Calculations on Ag3TiF7 [R3m] with r²SCAN shifted to the HSE06 gap yield a n(0) of 1.81, an ion-clamped dielectric constant of 3.27, a refractive index at 589 nm of 1.85, a long-wavelength birefringence of 0.038, a birefringence Δn at 589 nm of 0.050 and an Abbe number (νd) of 22.
With r2SCAN, we obtain for La3Rh2Ga4 [C2/m] a ΔEf of -0.79 eV/atom.
With r2SCAN, we obtain for YScAg2 [P4/mmm] a (ρλ)_max (worst transport axis) of 12.9 ×10⁻¹⁶ Ω m².
With r2SCAN, we obtain for Cs3LiF4 [C2/m] a ΔEf of -2.93 eV/atom.
With r²SCAN+U+rVV10, we obtain for Cs3Cu2CdBr9 [P-3m1] an ε′(633 nm) of 0.64 and an imaginary part of the relative permittivity at 633 nm of 0.75.
Calculations on InGeF5 [Immm] with r2SCAN yield a main component Vzz of the EFG tensor at In of 1.61 ×10²¹ V/m², an electric field gradient asymmetry η at the indium nucleus of 0.79, an In quadrupolar coupling constant CQ (absolute value) of 30.0 MHz, a maximum indium nuclear quadrupole resonance (NQR) frequency of 4.74 MHz, a main component Vzz of the EFG tensor at Ge of -9.05 ×10²¹ V/m² and an electric field gradient asymmetry η at the germanium nucleus of 0.52.
Calculations on VMnRuIr [F-43m] with r2SCAN yield a bulk modulus B0 of 246 GPa.
Calculations on Hf5ZrRu4 [P4/mmm] with r2SCAN yield an ωp of 3.48 eV, a Fermi velocity vF (rms) of 4.80 ×10⁵ m/s, a product of resistivity and mean free path of 21.5 ×10⁻¹⁶ Ω m², a lowest free-carrier plasma energy of 2.36 eV, a largest intraband plasma frequency of 3.92 eV and a figure of merit ρλ along the optimal transport axis of 17.1 ×10⁻¹⁶ Ω m².